Simulation summary

PBEsol ΔSCF on r2SCAN+rVV10 geometries run on (101) face of alpha-cristobalite SiO2 carrying 4.9 hydroxyls per square nanometre as single silanols, Si atom (in C6H18N3Si; bonded to 3 N, and to O of the surface) of the adsorbed product of the step O-H* + SiH(NMe2)3 → O-Si(NMe2)3* + H2, adsorbed at an areal density of 0.61/nm² (remark: not checked against measurements; the product may have lower forms) finished: core-level Si 2p3/2 binding-energy shift (relative to Si bonded to H and 3 N in gaseous SiH(NMe2)3) = 0.81 eV